r²SCAN-D4//ωB97X-D3(BJ) run on gas-phase dissociative electron attachment e⁻ + WO(OMe) → WO⁻ + OCH3 (remark: not checked against measurements) finished: thermochemical threshold energy at 0 K = 3.55 eV
r²SCAN-D4//ωB97X-D3(BJ) run on C2F5⁻ production from C4F10 by gas-phase dissociative attachment (neutral fragment C2F5), parent molecule: decafluorobutane (remark: not checked against measurements) finished: thermochemical threshold energy at 0 K = 1.75 eV
PBE0-D3(BJ)//ωB97X-D3(BJ) run on gas-phase ion-pair formation e⁻ + HMe-amd → CH3NHC(CH3)NCH2⁺ + H⁻ + e⁻, parent molecule: N,N'-dimethylacetamidine (remark: not checked against measurements) finished: thermochemical threshold energy at 0 K = 8.64 eV
r²SCAN-D4//ωB97X-D3(BJ) run on the gas-phase dissociative electron attachment e⁻ + GaMe3(PH3) → GaMe2(PH3)⁻ + CH3 (remark: not checked against measurements) finished: thermochemical threshold energy at 0 K = 2.23 eV
r²SCAN-D4//ωB97X-D3(BJ) run on gas-phase dissociative electron attachment e⁻ + Nb(vinyl)Cl4 → Nb(vinyl)Cl3⁻ + Cl (remark: not checked against measurements) finished: thermochemical threshold energy at 0 K = 1.15 eV
r²SCAN-D4//ωB97X-D3(BJ) run on the gas-phase dissociative ionization e⁻ + AlCl(NEt2) → Al(NEt2) + Cl⁺ + 2 e⁻ (remark: not checked against measurements) finished: thermochemical threshold energy at 0 K = 16.67 eV
ωB97M-V//ωB97X-D3(BJ) run on gas-phase ion-pair formation e⁻ + PtMe(cod) → PtMe⁻ + cod⁺ + e⁻, cod: 1,5-cyclooctadiene (remark: not checked against measurements) finished: thermochemical threshold energy at 0 K = 9.36 eV
ωB97M-V//ωB97X-D3(BJ) run on the gas-phase dissociative ionization e⁻ + Br2 → Br⁺ + Br + 2 e⁻, parent molecule: bromine finished: thermochemical threshold energy at 0 K = 13.50 eV
B2GP-PLYP-D3(BJ)//ωB97X-D3(BJ) run on electron-impact ion-pair formation from gas-phase NbO2F giving NbOF⁺ and O⁻ (remark: not checked against measurements) finished: thermochemical threshold energy at 0 K = 13.50 eV
ωB97M-V//ωB97X-D3(BJ) run on EI fragmentation V(SiH3)Cl3 + e⁻ → [SiH3]⁺ + VCl3 + 2e⁻ (gas phase) (remark: not checked against measurements) finished: thermochemical threshold energy at 0 K = 9.33 eV
CCSD(T)//ωB97X-D3(BJ) run on formation of the HOB(OH)B(O)OH⁺/H⁻ ion pair (cation rearranged) in electron collisions with free B2(OH)4 molecules, parent molecule: tetrahydroxydiboron (remark: not checked against measurements) finished: thermochemical threshold energy at 0 K = 8.82 eV
B2GP-PLYP-D3(BJ)//ωB97X-D3(BJ) run on gas-phase dissociative electron attachment e⁻ + SiH3(hfac) → SiH2(hfac) + H⁻, hfac: hexafluoroacetylacetonato (remark: not checked against measurements) finished: thermochemical threshold energy at 0 K = 1.19 eV